Computed values

With PBEsol on HSE06 geometries, we obtain for the (Hᵢ + Hf_Al) complex in theta-aluminium oxide (charge +1, spin 1/2, on the Al site with 6 O at a mean 1.93 Å, about Cs symmetry, nucleus: Al with 6 O at 1.82 to 2.02 Å, 4.09 Å from the atom with the most spin, mean of 2 alike) (remark: this charge is never the stable one; the isotropic part lacks core polarization) an isotropic ²⁷Al hyperfine coupling a of 54.1 MHz and an axial ²⁷Al hyperfine coupling b (A∥ = a + 2b) of 1.87 MHz.
Calculations on Ti on Al's site next to Zr on Al's site in wurtzite AlN (space group P63mc) (charge 0, spin 1, about Cs symmetry, nucleus: Al with 4 N at 1.88 to 1.91 Å, 3.02 Å from the atom with the most spin, mean of 2 alike) with DD-PBE0 on HSE06 geometries (remark: the ground state is unsure; the isotropic part lacks core polarization) yield an isotropic ²⁷Al hyperfine coupling a of 5.22 MHz and an axial ²⁷Al hyperfine coupling b (A∥ = a + 2b) of 0.52 MHz.